Simulation summary

crystal  system  theory  remark  result
rutile TiO2 with 2 Al for Ti and 1 O vacancy in 16 formula units  lowest arrangement found, (101) film strained 50% of the way to the lattice of MoO2, space group P1, the ideal rutile cell's axes  r2SCAN+rVV10  not checked against measurements; the rutile cell can't hold a distortion that may lower it; for one orientation of the dopants  unit-cell edge length a 4.589 Å; cell parameter along the b axis 4.708 Å; lattice parameter c 2.925 Å; formula-unit volume 31.58 Å³; maximum deviation of the cell angles from 90° 1.6 deg
TiO2 in the rutile structure with Ge occupying 2 of the Ti sites in 8 formula units  one quasi-random cell, stress-free, space group Cm, the ideal rutile cell's axes a ≤ b  r2SCAN+rVV10  not checked against measurements  unit-cell edge length a 4.538 Å; cell parameter along the b axis 4.538 Å; lattice parameter c 2.940 Å; formula-unit volume 30.27 Å³